First-principles data

At the ωB97X-D3(BJ) level, the prereaction complex for the ligand exchange TiCl4(g) + SiH3N(CH3)2(g) → Ti(N(CH3)2)Cl3(g) + SiH3Cl(g) (spin multiplicity 1) shows a r_Ti–Cl (bond cleaved in the reaction) of 2.22 Å, a Ti-Cl MBO (bond broken on reaction) of 1.05, a r_Si–N (bond cleaved in the reaction) of 1.80 Å, a Si-N MBO (bond broken on reaction) of 0.83, a Ti-N internuclear distance for the bond formed in going from reactants to products of 2.33 Å and a titanium-nitrogen bond order from Mayer analysis for the bond that the reaction forms of 0.37.

According to PBEsol on rescaled r2SCAN geometries, a freestanding nanowire (growth direction [110], diameter 0.57 nm) of TiN (titanium(III) nitride) in Fm-3m, no. 225 (8 atoms/cell, cell formula Ti4N4, 300 K, I ∥ wire axis) (remark: not checked against measurements; gapped, so only thermal carriers conduct and the value is very unsure) has a G_ball of 0.362 G₀, a Sharvin conductance per unit area of 0.112 ×10¹⁵ S/m², an area-normalized ballistic conductance relative to bulk of 0.0885 and a ratio of electrical conductivity to that of the bulk for a common constant relaxation time of 0.0228.

At the RPBE ΔSCF on r2SCAN+rVV10 geometries level, an N atom (bonded to 2 C, and to Ru of the surface) of intact adsorbed pyridine on Ru(0001), with a quarter layer of O in hcp hollows (2×2) (coverage 0.99 per nm²) (remark: not checked against measurements) shows a core-level N 1s binding-energy shift (relative to N bonded to 2 C in gaseous pyridine, after adding the adsorbate-free surface's work function) of -0.30 eV.

According to RPBE, the point defect O_i in Co (cobalt metal) in P63/mmc, no. 194 (ferromagnetic state, most favorable site, O–Co coordination number 6) has an energy quantum of the softest of the three localised oxygen vibrations with the host held fixed of 54 meV, an energy quantum of the second-highest of the three localised oxygen vibrations with the host held fixed of 56 meV and a highest O vibrational frequency ħω in the rigid-lattice approximation of 56 meV.